Computed values

Task: estimate the r2SCAN+rVV10 result for a surface Al atom (bonded to 4 O, and to O of the adsorbate; 1.8 Å below the adsorbate-free surface's top heavy atom) beside reacted MeSO3H (split into CH3O3S (on Al) and H (on O)) on amorphous Al2O3 surface with OH at an areal density of 7.2 nm⁻² (coverage 0.90 per nm²) (remark: one small patch, and a learned potential made the glass; the surface is metastable, as it has a lower form; other products may be lower).
Answer: smallest bonded Al–O distance 1.81 Å, longest Al-O bond distance 1.96 Å and bond length between surface Al and adsorbate O 1.89 Å